Computed values

| Crystal | Space group | Theory | Result | measured |
|---|---|---|---|---|
| ordered CSi1.5Ge2.5 | R3m, #160 | PET-OMAD-S (machine-learned potential) | GH 56.71 GPa; E_Hill 142.2 GPa; elastic tensor component C11 163.3 GPa; elastic tensor component C12 48.56 GPa; elastic tensor component C13 57.48 GPa; elastic tensor component C33 221.5 GPa | - |
| C1 Ge3 Si3 Sn1 | Amm2, #38 | PET-OMAD-S (machine-learned potential) | GH 30.00 GPa; E_Hill 79.69 GPa; Poisson's ratio (Hill) 0.328; polycrystalline longitudinal elastic wave velocity vl 4.909 km s⁻¹; vt (polycrystal) 2.483 km s⁻¹; Debye temperature (elastic) 313.5 K | - |
| Zn2InGa3O8 | R-3m | DFT-PBEsol | GH 75.14 GPa; E_Hill 196.9 GPa; elastic tensor component C11 281.7 GPa; elastic tensor component C12 120.2 GPa; elastic tensor component C13 108.7 GPa | - |
| CaYAsS | R3m | PET-OMAD-S (machine-learned potential) | GH 42.77 GPa; E_Hill 105.4 GPa; elastic tensor component C11 120.5 GPa; elastic tensor component C12 36.10 GPa; elastic tensor component C13 41.58 GPa; elastic tensor component C33 110.6 GPa | - |
| ordered Ba0.25Sr0.75CaSn | Pm, #6 | PET-MAD-S 1.6 (machine-learned potential) | GH 18.51 GPa; E_Hill 46.15 GPa; largest normal-mode wavenumber at the simulation cell's Brillouin-zone center 185.8 cm^-1; excess enthalpy over a mechanical mixture of Pnma BaCaSn and Pnma SrCaSn 2.573 meV per atom; Poisson's ratio (Hill) 0.246; polycrystalline longitudinal elastic wave velocity vl 3.708 km s⁻¹ | - |
| BeHgMg2Se4 | R3m | MACE-MPA-0 (machine-learned potential) | GH 16.78 GPa; E_Hill 45.30 GPa; elastic tensor component C11 72.36 GPa; elastic tensor component C12 36.78 GPa; elastic tensor component C13 33.65 GPa; elastic tensor component C33 102.5 GPa | - |
| Al1 Te3 Y1 | P2_1/m, #11 | DFT-PBEsol | GH 8.59 GPa; E_Hill 22.72 GPa; Poisson's ratio (Hill) 0.323; polycrystalline longitudinal elastic wave velocity vl 2.610 km s⁻¹; vt (polycrystal) 1.335 km s⁻¹ | - |
| Au1 Br3 Cs3 Rb1 | Amm2, #38 | PET-OMat-S (machine-learned potential) | GH 5.10 GPa; E_Hill 13.07 GPa; largest normal-mode wavenumber at the simulation cell's Brillouin-zone center 80.74 cm^-1; excess enthalpy over a mechanical mixture of Cmmm Cs4AuBr3 and Cmmm Rb4AuBr3 3.066 meV per atom; Poisson's ratio (Hill) 0.282; polycrystalline longitudinal elastic wave velocity vl 2.077 km s⁻¹ | - |
| Al9 Ni2 Ti1 | P-1, #2 | PET-OMat-S (machine-learned potential) | GH 46.23 GPa; E_Hill 120.7 GPa; largest normal-mode wavenumber at the simulation cell's Brillouin-zone center 381.5 cm^-1; Poisson's ratio (Hill) 0.305; polycrystalline longitudinal elastic wave velocity vl 6.579 km s⁻¹; vt (polycrystal) 3.482 km s⁻¹ | - |
| Fe2 O5 Sr3 | Immm, #71 | SevenNet-l3i5 (machine-learned potential) | GH 46.27 GPa; E_Hill 118.0 GPa; Poisson's ratio (Hill) 0.276; polycrystalline longitudinal elastic wave velocity vl 5.457 km s⁻¹; vt (polycrystal) 3.038 km s⁻¹; Debye temperature (elastic) 407.9 K | - |
| C40 tungsten disilicide | - | DFT-PBEsol | GH 158.1 GPa; E_Hill 387.4 GPa; elastic tensor component C11 454.5 GPa; elastic tensor component C12 86.53 GPa; elastic tensor component C13 149.6 GPa; elastic tensor component C33 440.1 GPa | WSi2 (I4/mmm): shear modulus = 204 GPa, Young's modulus = 468 GPa |
| ordered Mg0.4Zn0.6S0.8Se0.2 | I-4m2, #119 | DFT-PBEsol | GH 24.12 GPa; E_Hill 64.58 GPa; elastic tensor component C11 110.7 GPa; elastic tensor component C12 32.18 GPa; elastic tensor component C13 56.07 GPa | - |
| ordered Al0.75Ga0.25N | Cm, #8 | DFT (r2SCAN) | GH 127.3 GPa; E_Hill 317.4 GPa; largest normal-mode wavenumber at the simulation cell's Brillouin-zone center 735.9 cm^-1; excess enthalpy over a mechanical mixture of P63mc AlN and P63mc GaN 5.184 meV per atom; Poisson's ratio (Hill) 0.246; empirically estimated Vickers hardness 19.23 GPa | - |
| Ge1 V1 W1 | I4mm, #107 | SevenNet-l3i5 (machine-learned potential) | GH 43.20 GPa; E_Hill 119.6 GPa; elastic tensor component C11 257.9 GPa; elastic tensor component C12 204.9 GPa; elastic tensor component C13 148.7 GPa; elastic tensor component C33 159.1 GPa | - |
| Cu1 Ni1 Zr1 | I4mm, #107 | MACE-MPA-0 (machine-learned potential) | GH 59.67 GPa; E_Hill 155.2 GPa; elastic tensor component C11 173.9 GPa; elastic tensor component C12 112.0 GPa; elastic tensor component C13 88.73 GPa; elastic tensor component C33 248.5 GPa | - |
| NaLuAs2O7 | C2 | DFT-PBEsol | GH 35.65 GPa; E_Hill 93.48 GPa; Poisson's ratio (Hill) 0.311; polycrystalline longitudinal elastic wave velocity vl 5.122 km s⁻¹; vt (polycrystal) 2.682 km s⁻¹ | - |
| ordered K0.5Rb1.5AgSb | Pm, #6 | DFT-PBEsol | GH 8.22 GPa; E_Hill 21.37 GPa; largest normal-mode wavenumber at the simulation cell's Brillouin-zone center 194.2 cm^-1; excess enthalpy over a mechanical mixture of Cmcm Rb2AgSb and Cmcm K2AgSb 2.272 meV per atom; Poisson's ratio (Hill) 0.300; polycrystalline longitudinal elastic wave velocity vl 2.560 km s⁻¹ | - |
| chalcopyrite CuBSe2 | - | PET-OMAD-S (machine-learned potential) | GH 49.50 GPa; E_Hill 126.7 GPa; elastic tensor component C11 146.3 GPa; elastic tensor component C12 74.31 GPa; elastic tensor component C13 73.28 GPa; elastic tensor component C33 130.8 GPa | - |
| InGa3Al4As8 | R3m | PET-OMat-S (machine-learned potential) | GH 36.68 GPa; E_Hill 91.71 GPa; elastic tensor component C11 115.8 GPa; elastic tensor component C12 36.84 GPa; elastic tensor component C13 29.92 GPa; elastic tensor component C33 125.7 GPa | - |
| SrPdO3 | P6322 | SevenNet-l3i5 (machine-learned potential) | GH 37.28 GPa; E_Hill 97.34 GPa; elastic tensor component C11 105.1 GPa; elastic tensor component C12 52.89 GPa; elastic tensor component C13 57.23 GPa; elastic tensor component C33 263.0 GPa | - |
| Mo1 Si1 Ta1 | P-62m, #189 | PET-OMAD-S (machine-learned potential) | GH 115.1 GPa; E_Hill 294.4 GPa; elastic tensor component C11 376.2 GPa; elastic tensor component C12 144.6 GPa; elastic tensor component C13 157.9 GPa; elastic tensor component C33 322.7 GPa | - |
| ordered CsMgP0.5Sb0.5 | P4mm, #99 | PET-MAD-S 1.6 (machine-learned potential) | GH 16.25 GPa; E_Hill 38.62 GPa; elastic tensor component C11 52.90 GPa; elastic tensor component C12 3.78 GPa; elastic tensor component C13 12.81 GPa; elastic tensor component C33 26.52 GPa | - |
| Mn2 Os1 Si1 | Pmmm, #47 | PET-OMat-S (machine-learned potential) | GH 134.6 GPa; E_Hill 321.6 GPa; Poisson's ratio (Hill) 0.194; polycrystalline longitudinal elastic wave velocity vl 5.670 km s⁻¹; vt (polycrystal) 3.493 km s⁻¹; Debye temperature (elastic) 496.4 K | - |
| Hf2 S5 Se1 Zr1 | Cm, #8 | PET-MAD-S 1.6 (machine-learned potential) | GH 33.63 GPa; E_Hill 82.97 GPa; largest normal-mode wavenumber at the simulation cell's Brillouin-zone center 404.3 cm^-1; excess enthalpy over a mechanical mixture of Cm Hf2ZrS6 and Cm Hf2ZrSe6 -1.448 meV per atom; Poisson's ratio (Hill) 0.234; polycrystalline longitudinal elastic wave velocity vl 4.208 km s⁻¹ | - |